Na₄AuNiO₅ [Cmcm, no. 63] was studied in PBE+U, where its largest atomic spin magnetic moment equals 1.970 Bohr magnetons.